Computed values

harmonic transition-state theory on RPBE//rev-vdW-DF2 run on decomposition of adsorbed Ti(CH3C(CH2)CH3)Cl3 into adsorbed TiCl3 and adsorbed CH3C(CH2)CH3 on the Al-terminated (110) surface of Al3Ti (remark: the barrier may be far too high, as the path may not begin at the reactant's lowest pose) finished: log10(kf/s⁻¹) at 200 °C = 10.5, log10(kf/s⁻¹) at 300 °C = 11.2, log10(kf/s⁻¹) at 400 °C = 11.6, lg(k_rev/s⁻¹) at 300 °C, site-normalised, unit coverages = 6.1